First-principles data

| Crystal | Space group | Case | Theory | net spin magnetic moment per cell [μ_B] | Maximum site-projected spin moment [μ_B] |
|---|---|---|---|---|---|
| MgCdGa₂Al₂O₈ | Imm2 | Mg_{Al}⁰ center, 28-atom cell | PBEsol | 0.999 | 0.124 |